When Al1 Zn1 Zr1 (space group P-6m2) is calculated with r²SCAN, the ρλ product along the least favorable axis is 31.9 ×10⁻¹⁶ Ω m².

When Ca2 La1 S4 Sr1 (space group P2/m) is calculated with r²SCAN, the ρλ product along the least favorable axis is 35.3 ×10⁻¹⁶ Ω m².

When Cu5 Hf1 Pd6 (space group Cmmm) is calculated with r²SCAN, the ρλ product along the least favorable axis is 17.9 ×10⁻¹⁶ Ω m².

When Ag1 La6 Pd1 (space group I4/mmm) is calculated with r²SCAN, the ρλ product along the least favorable axis is 22.0 ×10⁻¹⁶ Ω m².

When Co1 Pt3 Si4 Y2 (space group P-4m2) is calculated with r²SCAN, the ρλ product along the least favorable axis is 28.9 ×10⁻¹⁶ Ω m².

We ran r²SCAN on Co5 Nb1 (space group Cmmm) and found that its ρλ product along the least favorable axis is 24.8 ×10⁻¹⁶ Ω m² and its spin polarization P of the electric current is -4 %.

We ran r²SCAN on Ba2MgAg6Al (space group R-3m) and found that its ρλ product along the least favorable axis is 30.5 ×10⁻¹⁶ Ω m².

When Mg14 Si1 Zn1 (space group Amm2) is calculated with r²SCAN, the ρλ product along the least favorable axis is 15.3 ×10⁻¹⁶ Ω m².

When Al2 Au3 Mg1 (space group P4/mmm) is calculated with r²SCAN, the ρλ product along the least favorable axis is 11.2 ×10⁻¹⁶ Ω m².

We ran r²SCAN on Ge1 Pt2 (space group Pnma) and found that its ρλ product along the least favorable axis is 21.6 ×10⁻¹⁶ Ω m².

We ran r²SCAN on Bi1 Mg1 Ru1 (space group I4/mmm) and found that its ρλ product along the least favorable axis is 36.5 ×10⁻¹⁶ Ω m².

We ran r²SCAN on Au5 Zr3 (space group P4/mmm) and found that its ρλ product along the least favorable axis is 40.0 ×10⁻¹⁶ Ω m² and its spin polarization P of the electric current is -2 %.

When Ni3Si (space group P63/mmc) is calculated with r²SCAN, the ρλ product along the least favorable axis is 18.4 ×10⁻¹⁶ Ω m².

When Pd1 Rh3 Sb2 (space group Pmc2_1) is calculated with r²SCAN, the ρλ product along the least favorable axis is 42.9 ×10⁻¹⁶ Ω m².

When Ga1 Rh5 Sc4 (space group P4/mmm) is calculated with r²SCAN, the ρλ product along the least favorable axis is 45.3 ×10⁻¹⁶ Ω m².

When Rh3 Si5 Tb2 (space group C2/c) is calculated with r²SCAN, the ρλ product along the least favorable axis is 44.4 ×10⁻¹⁶ Ω m².

When Au4 Sn1 Sr2 Zn3 (space group P-4m2) is calculated with r²SCAN, the ρλ product along the least favorable axis is 34.6 ×10⁻¹⁶ Ω m².

We ran r²SCAN on B2 Gd1 Os2 (space group Fddd) and found that its ρλ product along the least favorable axis is 46.5 ×10⁻¹⁶ Ω m² and its spin polarization P of the electric current is -12 %.

We ran r²SCAN on Ca3 In2 Zn2 (space group Cmmm) and found that its ρλ product along the least favorable axis is 22.8 ×10⁻¹⁶ Ω m².

When Al5 Hf1 Pd2 (space group I4/mmm) is calculated with r²SCAN, the ρλ product along the least favorable axis is 40.0 ×10⁻¹⁶ Ω m².

When Te5 Ti3 (space group P-1) is calculated with r2SCAN+rVV10, the ρλ product along the least favorable axis is 87.7 ×10⁻¹⁶ Ω m² and the spin polarization P of the electric current is 18 %.

When C1 La1 Ru2 Si1 (space group Cmcm) is calculated with r²SCAN, the ρλ product along the least favorable axis is 26.1 ×10⁻¹⁶ Ω m².

When Bi1 In2 Sn1 Te4 (space group P2/m) is calculated with r2SCAN+rVV10, the ρλ product along the least favorable axis is 25.5 ×10⁻¹⁶ Ω m².

When Ni3 S2 Se2 Sn1 (space group C2) is calculated with r²SCAN, the ρλ product along the least favorable axis is 114 ×10⁻¹⁶ Ω m².

We ran r²SCAN on Ag4 Ga1 Sr2 Zn3 (space group P-4m2) and found that its ρλ product along the least favorable axis is 25.4 ×10⁻¹⁶ Ω m².

We ran r²SCAN on Co5Ni3 (space group Cmmm) and found that its ρλ product along the least favorable axis is 7.77 ×10⁻¹⁶ Ω m² and its spin polarization P of the electric current is 68 %.

We ran r²SCAN on ScRh4CuGa2 (space group P4/mmm) and found that its ρλ product along the least favorable axis is 18.9 ×10⁻¹⁶ Ω m².

We ran r²SCAN on Mg2PdAl (space group P63/mmc) and found that its ρλ product along the least favorable axis is 26.2 ×10⁻¹⁶ Ω m².

When C1 Fe2 Si2 Tb2 (space group C2/m) is calculated with r²SCAN, the ρλ product along the least favorable axis is 73.1 ×10⁻¹⁶ Ω m².

We ran r²SCAN on Hf3 Mg1 Pd4 (space group P4/mmm) and found that its ρλ product along the least favorable axis is 9.67 ×10⁻¹⁶ Ω m².

We ran r²SCAN on Al3 Hf1 Ti2 (space group Cmmm) and found that its ρλ product along the least favorable axis is 22.9 ×10⁻¹⁶ Ω m².

When K4Y3ThS8 (space group R-3m) is calculated with r2SCAN+rVV10, the ρλ product along the least favorable axis is 56.5 ×10⁻¹⁶ Ω m².